Computed values

Calculations on B2 TiRu in Pm-3m with optB88-vdW yield an elastic stiffness coefficient c44 of 83.57 GPa, a Poisson's ratio (Hill) of 0.293, a v_L (polycrystal) of 6.524 km/s, a transverse wave speed c_T in a polycrystalline solid of 3.531 km/s and a Debye temperature from elastic constants of 479.5 K.
Calculations on GePb2C3 in C2/m with optB86b-vdW (remark: doubtful: it includes the strain energy of another functional's geometry) yield a formation energy from the elements of 0.98 eV atom⁻¹.
Calculations on BaCrNO5 in No. 8 with r2SCAN meta-GGA yield a net magnetic moment μ of 0.38 Bohr magnetons per atom.
With DFT-LDA, we obtain for Cu4In3AlO8 in No. 10 (P = 6 GPa) a calculated band gap E_g of 0.70 eV.
With DFT-LDA, we obtain for β-MoGe2 (+1% equibiaxial strain in (001), other strain components zero) a density of states within about 0.2 eV of the Fermi energy of 0.250 states/eV per atom and a Fermi-surface average of v_F of 3.908 10⁵ m/s.
With DFT-LDA, we obtain for Al2PAs in R3m an electron effective mass of 0.31 m_e.
Calculations on TaNbN2 in Pmm2 with GGA-PBEsol yield a lattice parameter a of 2.865 angstrom, a lattice parameter b of 2.931 angstrom, a c of 5.074 angstrom, a D_calc of 11.76 g cm⁻³ and an average nearest-neighbour interatomic distance of 2.209 angstrom.
With GGA-PBEsol, we obtain for HfZrV2Si4 in No. 25 a formation energy from the elements of -0.51 eV atom⁻¹.
With GFN1-xTB (tight binding), we obtain for ordered Ge0.2Si0.8C in No. 160 (at the lattice parameters of SnSi4C5) an orientationally averaged effective hole mass (harmonic average) of 0.901 m_e.
Calculations on TaTi4N5 in P-6m2 with GGA-PBE yield a density of states within about 0.2 eV of the Fermi energy of 0.572 states/eV per atom, a spin polarization near the Fermi level of 16.55 % and a maximum local spin moment of 0.547 μ_B.
With GGA-PBEsol, we obtain for KLaAu4O8 in I-4 (+2% biaxial strain in the (001) plane) a strain along the (001) plane normal of -1.393 %.
Calculations on CO2 in P6222 with r2SCAN meta-GGA yield a lowest zone-center optical phonon frequency (negative if imaginary) of -260.7 cm⁻¹, an ε_∞ (isotropic average) of 3.158, a directionally averaged long-wavelength refractive index of 1.777 and a birefringence (n_e − n_o) of 0.001. Measurements on CO2 (solid, Pa-3) find a refractive index of 1.41 (at 589 nm).
Calculations on PbSi2 in P3m1 with GGA-PBEsol yield a formation energy from the elements of 0.36 eV atom⁻¹.
With GGA-PBE, we obtain for PbSiGe2 in No. 156 (uniaxial [0001] strain of -1.5%) a density of states within about 0.2 eV of the Fermi energy of 0.139 states/eV per atom, a strain energy E_s of 1.907 meV per atom and a uniaxial tensile stress (negative in compression) of -1.400 GPa.
With r2SCAN meta-GGA, we obtain for Sr2PbNbO6 in P4/mmm a D_calc of 6.436 g cm⁻³, an average nearest-neighbour interatomic distance of 2.212 angstrom, a lattice parameter a of 4.176 angstrom, a c of 8.453 angstrom and a mean distance between the lead site and the 6 closest atoms of 2.161 angstrom.
Calculations on Li2ZnSnSe4 in I-4 with GGA-PBE yield a calculated band gap E_g of 1.50 eV. In the lab, Li2ZnSnSe4 (monoclinic, Pc) shows a band gap of 2.0 eV.